Calculated properties

Task: estimate the r2SCAN+rVV10 result for SrPbCu4O4 [I-4m2] (remark: doubtful: the cell and its end members may not have kept one structure).
Answer: energy of mixing from SrCu2O2 and PbCu2O2 in the I41/amd structure -9.986 meV/atom